First-principles data

Within rev-vdW-DF2, NO adspecies on the Si termination of C54 TiSi₂(111) (remark: this method missed its lab check) is found to have an adsorption energy E_ads (negative = bound) of -2.67 eV and an E_form (ref. NH₃(g), H₂O(g), H₂(g)) of 1.55 eV. Within r2SCAN, migration of the nitrogen interstitial in PtAl₂ in Fm3̄m, No. 225 (at the highest saddle for diffusion in three dimensions, N next to 2 Al and 1 Pt) is found to have a closest N-Al contact of 1.81 Å, a closest N-Pt contact of 2.15 Å, a distance from N to the nearest ideal Al lattice site of 1.60 Å and a jump length λ of the nitrogen atom of 1.44 Å. Within LDA, TiO₂:Ba,H (rutile, 1 Ba_Ti + 2 H_i in 8 f.u.) (lowest arrangement found, stress-free, space group Cm, the ideal rutile cell's axes a ≤ b) (remark: the same calculation in PBEsol on the r2SCAN+rVV10 structure missed its lab check; the rutile cell is partly reconstructed) is found to have an optical relative permittivity parallel to a of 5.45, a b-axis optical permittivity of 5.74 and an optical-frequency dielectric constant for E ∥ c of 6.01. Within LDA, Ge/Ti co-substituted Pca2₁ Hf₀.₅Zr₀.₅O₂ (Ge on 6.25% of cation sites, Ti on 6.25% of cation sites) (stress-free, one quasi-random Hf14Zr14Ge2Ti2O64 cell, single domain, axis 1 the long one and 3 along the polarization as counted from fluorite) (remark: not checked against measurements; uncertain, as one strain is very soft; functionals disagree widely) is found to have a piezoelectric strain coefficient d33 of -3.4 pm/V. Within HSE06, a Si dangling bond (backed by three Si, a centre of the Pb family) near the interface of SiO₂ on strained Si₀.₇₅Ge₀.₂₅(110), lattice-matched in-plane to Si (0.8 Å into the Si0.75Ge0.25 from interface 2) (remark: one site in one model; this method failed its lab check on Si and SiC) is found to have a U_eff (q = 0) of 0.90 eV. Within r2SCAN+rVV10, the band of the Al-N stretch of NH2 bonded to Al (mixed with the motion of the slab's own bonds; 2 modes per cell) at the reacting site before the step N-H* + SiMe3(NMe2) → N-SiMe3* + HNMe2 on AlN(10-10), with one NH2 on each top Al and one H on each top N (0.9 nm² cell) (remark: not checked against measurements) is found to have an IR intensity per cell with the field normal to the surface of 45 km/mol. the gas-phase dissociation Ga(OEt)2 → Ga(OEt) + OEt was studied in B2GP-PLYP-D3(BJ)//ωB97X-D3(BJ) (remark: not checked against measurements; a structure keeps a stray imaginary mode), where its BDE(0 K) equals 1.58 eV. Within r2SCAN, strontium at the tantalum position in B-Ta₂O₅ in C2/c, No. 15 is found to have a Sr–O nearest-neighbour bond length for charge -3 of 2.25 Å and a magnitude of the Sr displacement from its lattice site for defect charge -3 of 0.16 Å.